Calculated properties

With r²SCAN+rVV10, we obtain for C5H3ClCuN2O2 (space group No. 57) an in-plane electron effective mass of 3.3 m0, an electron DOS mass mde of 6.4 m0, a Nc at 300 K of 4.1e+20 cm^-3, a ΔE to next CB (same spin) of 0.00 eV, a mh* of 2.8 m0 and an in-plane hole effective mass m*h,∥ of 1.9 m0. With r²SCAN shifted to the HSE06 gap, we obtain for SrHgAs2O7 (space group P-1) a RI at 589 nm (along b) of 1.87, a n at 589 nm along the indicatrix axis 27° from the crystallographic c axis of 1.90 and a RI at 589 nm (vibration direction 25° from a) of 1.91.